rev-vdW-DF2 with spin-orbit coupling predicts that a SnSSe (S-Sn-Se from the bottom) on ZrS2 bilayer with the ZrS2 layer on AbC and the SnSSe layer on BcA sites (sites lettered from the bottom, anions in capitals, strained to a common lattice) (remark: not checked against measurements) has a vacuum-aligned VBM at Γ (upper-side vacuum) of -5.869 eV, a VBM weight on layer 1 from the bottom of 0.00 %, a VBM weight on layer 2 from the bottom of 100 %, an energy of the conduction band bottom at M with the top-side vacuum level set to zero of -5.337 eV, a contribution of layer 1 from the bottom to the conduction band minimum of 37 % and a contribution of layer 2 from the bottom to the conduction band minimum of 63 %.